Q: What does LDA give for the (10-10) surface of zirconium(III) nitride (space group P63/mmc) (thickness t = 5.5 Å) (remark: doubtful: it includes the strain energy of another functional's geometry)?
A: The surface energy is 2.50 J/m².

Task: estimate the LDA result for the (0001) surface of MoSn2 (space group P6222) (thickness t = 7.4 Å).
Answer: surface energy 1.37 J/m²

Task: estimate the PBEsol result for the (1 1 0) surface of zincblende boron monophosphide (thickness t = 8.0 Å).
Answer: surface energy 2.20 J/m²

Task: estimate the r²SCAN result for the (1 0 0) surface of CaZnBiF (space group P4/nmm) (thickness t = 6.3 Å).
Answer: surface energy 0.52 J/m²

Task: estimate the PBE result for the (100) surface of AlTaO4 (space group C2/m) (17.4 Å film) (remark: doubtful: it includes the strain energy of another functional's geometry).
Answer: surface energy 1.48 J/m²

Task: estimate the PBE result for the (11-20) surface of Ag3Al4 (space group R3m) (thickness t = 5.8 Å) (remark: doubtful: it includes the strain energy of another functional's geometry).
Answer: surface energy 0.96 J/m²

Q: What does PET-OMat-S (machine-learned potential) give for the (1 0 0) surface of TaVN (space group P4/nmm) (thickness t = 6.1 Å)?
A: The surface energy is 2.72 J/m².

Q: What does PBE give for the (0 1 0) surface of Pb5S4Te (space group C2/m) (thickness t = 6.5 Å)?
A: The surface energy is 0.46 J/m².

Task: estimate the PBEsol result for the (1 0 0) surface of CdBe4Se5 (space group I-4m2) (thickness t = 5.6 Å).
Answer: surface energy 0.56 J/m²

Task: estimate the PBEsol result for the (1 0 0) surface of disilicon carbide (space group Imm2) (thickness t = 8.1 Å) (remark: doubtful: it includes the strain energy of another functional's geometry).
Answer: surface energy 1.87 J/m²

Q: What does PBE give for the (1 1 0) surface of B2 nickel monoaluminide (thickness t = 4.1 Å)?
A: The surface energy is 1.64 J/m².

Q: What does PBEsol give for the (1 1 0) surface of indium(II) telluride (space group C2/m) (thickness t = 8.3 Å)?
A: The surface energy is 0.22 J/m².

Task: estimate the r²SCAN result for the (0 0 1) surface of cristobalite silicon(IV) oxide (space group P41212) (thickness t = 5.3 Å) (remark: doubtful: it includes the strain energy of another functional's geometry).
Answer: surface energy 2.21 J/m²
As measured, SiO2 (phase not stated) has a mean surface energy of 0.307 J/m² (silica).

Task: estimate the PET-OMat-S (machine-learned potential) result for the (110) surface of CdZnTe2 (space group I-42d) (6.7 Å film).
Answer: surface energy 0.23 J/m²

Q: What does r²SCAN give for the (10-10) surface of Mo3CrN4 (space group P-3m1) (12.2 Å film) (remark: doubtful: it includes the strain energy of another functional's geometry)?
A: The surface energy is 2.25 J/m².

Task: estimate the RPBE result for the (1 1 1) surface of copper (thickness t = 8.3 Å).
Answer: surface energy 1.44 J/m²
When Cu (Fm-3m) is measured, the mean surface energy is 1.7 J/m² (solid-vapor).

Q: What does LDA give for the (11-20) surface of NiCu3 (space group R-3m) (thickness t = 3.7 Å)?
A: The surface energy is 2.39 J/m².

Task: estimate the r²SCAN result for the (1 1 0) surface of zincblende hafnium(IV) carbide (thickness t = 5.3 Å) (remark: doubtful: it includes the strain energy of another functional's geometry).
Answer: surface energy 2.21 J/m²
Experiment gives HfC (phase not stated) a mean surface energy of 2.13 J/m² (1723 K, multiphase equilibrium).

Q: What does PBEsol give for the (11-20) surface of Pb2SnSe3 (space group P-3m1) (thickness t = 4.3 Å)?
A: The surface energy is 0.26 J/m².

Q: What does PBE give for the (11-20) surface of HfZrN2 (space group P-6m2) (9.5 Å film)?
A: The surface energy is 2.45 J/m².

Task: estimate the MACE-MPA-0+D3(BJ) (machine-learned potential) result for the (100) surface of RuAl2 (space group I4/mmm) (9.5 Å film).
Answer: surface energy 2.75 J/m²

Task: estimate the LAK result for the (1 0 0) surface of Pb3Se2Te (space group Immm) (thickness t = 6.7 Å) (remark: doubtful: it includes the strain energy of another functional's geometry).
Answer: surface energy 0.48 J/m²

Task: estimate the MACE-MPA-0 (machine-learned potential) result for the (0 0 1) surface of Mg4ZnO5 (space group Immm) (thickness t = 14.9 Å).
Answer: surface energy 1.98 J/m²

Task: estimate the EAM (force field) result for the (1 1 0) surface of Fe3PtPd2 (space group P4/mmm) (thickness t = 7.7 Å).
Answer: surface energy 2.02 J/m²